First-principles data

rhombohedral Ga2Al2P3Sb (R3m, #160) by DFT-PBEsol -> modulus of rigidity (Hill average) 39.56 GPa, Young's modulus (Voigt–Reuss–Hill average) 100.3 GPa, stiffness matrix element C11 128.2 GPa, stiffness matrix element C12 45.54 GPa, stiffness matrix element C13 38.03 GPa, stiffness matrix element C33 150.1 GPa
rhombohedral NaSnCl3 (sodium trichlorostannate) (R3c, #161) by DFT (r2SCAN) -> mean electronic dielectric constant ε∞ 3.027, n∞ (orientational average) 1.740, refractive index difference ne − no -0.015